* polar Pca2₁ phase of Hf₀.₅Zr₀.₅O₂ with 6.25 cat.% Ca and compensating vacancies on 3.12% of O sites, epitaxially strained to the (001) plane of the polar phase at +2% biaxial strain, in its own lowest-energy orientation, single Hf₁₅Zr₁₅Ca₂O₆₂ SQS: r2SCAN+rVV10 mean Bader charge of Ca 1.59 e, mean Bader charge of Hf 2.72 e, mean Bader charge of Zr 2.68 e, mean Bader charge of O -1.36 e